HSE06 on r²SCAN geometries gives a Ga atom (bonded to 5 O; 3.75 Å from the defect) at interstitial H (charge -1; as a hydroxyl; nearest metals Ga at 2.2 Å, Ga at 2.4 Å, In at 2.7 Å, In at 3.0 Å and Ga at 3.2 Å) in amorphous In-Ga oxide (In:Ga = 1:5) (remark: such values missed their lab check; a learned potential made the glass; metals trap two of the electrons, and in HSE06 such forms are almost never as stable as charge +1; includes a lasting rearrangement of the glass) a nuclear quadrupole coupling constant C_Q of ⁷¹Ga of 18.3 MHz.
HSE06 on r²SCAN geometries gives a Ga atom (bonded to 5 O; 3.31 Å from the defect) at an O vacancy holding one H (charge -1; as H on metal; the missing O was bonded to 3 Ga; nearest metals Ga at 1.7 Å, Ga at 1.8 Å, Ga at 2.2 Å, Zn at 2.9 Å and Ga at 3.1 Å) in amorphous Ga-Zn oxide (Ga:Zn = 2:1) (remark: such values missed their lab check; a learned potential made the glass; metals trap two of the electrons) a nuclear quadrupole coupling constant C_Q of ⁷¹Ga of 10.4 MHz.
LAK on r²SCAN geometries predicts that a Ga atom (bonded to 4 O; 3.91 Å from the defect) at interstitial H (charge +1; as a hydroxyl; nearest metals Ga at 2.3 Å, Ga at 2.4 Å, Ga at 2.6 Å, Zn at 2.6 Å and Ga at 3.1 Å) in amorphous GaZnO_x (Ga/Zn = 5/1) (remark: such values missed their lab check; a learned potential made the glass) has a nuclear quadrupole coupling constant C_Q of ⁷¹Ga of -18.2 MHz.
LAK on r²SCAN geometries predicts that a Ga atom (bonded to 5 O; 3.52 Å from the defect) at interstitial H (charge -1; as H on metal; nearest metals In at 1.8 Å, Ga at 1.9 Å, Ga at 2.6 Å, In at 2.7 Å and Ga at 3.2 Å) in amorphous InGaO_x (In/Ga = 1/2) (remark: such values missed their lab check; a learned potential made the glass; usually not the lowest form at this charge) has a nuclear quadrupole coupling constant C_Q of ⁷¹Ga of -10.7 MHz.
LAK on r²SCAN geometries predicts that a Ga atom (bonded to 6 O; 3.47 Å from the defect) at an O vacancy holding one H (charge +1; as H on metal; the missing O was bonded to 3 Ga; nearest metals Ga at 1.6 Å, Ga at 2.8 Å, Ga at 3.0 Å, Ga at 3.1 Å and Ga at 3.3 Å) in amorphous Ga<sub>2</sub>O<sub>3</sub> (remark: such values missed their lab check; a learned potential made the glass) has a nuclear quadrupole coupling constant C_Q of ⁷¹Ga of 23.3 MHz.